At the r2SCAN with spin-orbit coupling, by independent particles and with the shift to HSE06's gap, where absorption reaches 1 per μm level, Pb4La2O7 in No. 2 (gap: HSE06, wavelength: 589, thickness: 500) shows a photon energy at which absorption reaches 1 per μm with spin-orbit coupling of 3.25 eV.

According to r2SCAN with spin-orbit coupling, by independent particles and with the shift to G0W0's gap, where absorption reaches 1 per μm, YAgTe2 in P-421m (gap: G0W0, wavelength: 589, thickness: 500) has a photon energy at which absorption reaches 1 per μm with spin-orbit coupling of 1.88 eV.

According to r2SCAN with spin-orbit coupling, by independent particles and with the shift to HSE06's gap, where absorption reaches 1 per μm, chalcopyrite AgGaTe2 (gap: HSE06, wavelength: 589, thickness: 500) has a photon energy at which absorption reaches 1 per μm with spin-orbit coupling of 1.19 eV.